Calculated properties

SrCaTiO₄ (No. 107) (-2% biaxial strain in the (001) plane) was studied in GGA-PBE, where its mh* (harmonic average over directions) equals 1.480 m₀, its strain energy equals 9.147 meV per atom and its average in-plane stress (tensile positive) equals -5.672 GPa.

Within GGA-PBE, NaScHf₂O₆ (No. 121) is found to have a mh* (harmonic average over directions) of 1.248 m₀.